Computed values

Task: estimate the r2SCAN result for LaYCu2O4 (space group P-3m1).
Answer: calculated Eg^dir 2.899 eV

Task: estimate the HSE06 result for the (010) surface of Cd2Hg2STe3 (space group Cm) (11.2 Å film).
Answer: calculated Eg^dir 1.404 eV

Task: estimate the HSE06 result for tetragonal Cu2AlBS4 (space group #82).
Answer: calculated Eg^dir 3.022 eV

Task: estimate the HSE06 result for the (100) monoclinic Na3Tl2Br5 surface (space group #12) (6.3 Å thick film).
Answer: calculated Eg^dir 4.275 eV

Task: estimate the HISS result for the (010) double perovskite Ca2AlNbO6 surface (8.1 Å thick film).
Answer: calculated Eg^dir 5.031 eV

Task: estimate the HSEsol result for the (100) orthorhombic Cu2GeS2Te surface (space group #44) (7.8 Å thick film).
Answer: calculated Eg^dir 1.144 eV

Task: estimate the r2SCAN-L result for the (110) cubic BaSiF6 surface (space group #225) (15.1 Å thick film).
Answer: calculated Eg^dir 5.417 eV

Q: What does HSEsol give for a 2D sheet of monoclinic Mo2S2SeTe (space group #8) (layer count 2)?
A: The calculated Eg^dir is 1.326 eV.

Q: What does HSEsol give for the (10-10) hexagonal Cd3SSe2 surface (space group #186) (7.3 Å thick film)?
A: The calculated Eg^dir is 2.161 eV.

Q: What does HISS give for the (110) surface of In3As2Sb (space group Cmc21) (8.6 Å film)?
A: The calculated Eg^dir is 1.822 eV.

Q: What does HSE06 give for the (001) surface of ScSbO4 (space group P21/c) (5.3 Å film)?
A: The calculated Eg^dir is 3.972 eV.

Q: What does LDA give for a 2D sheet of monoclinic ordered Hf0.8Zr0.2Se2 (space group #12) (layer count 2)?
A: The calculated Eg^dir is 0.832 eV.